DFT results

Compound; Symmetry; Method; Remark; mh* (harmonic average over directions) [m_0]
monoclinic NS3F; Pc, No. 7; GLLB-SC; doubtful; 3.535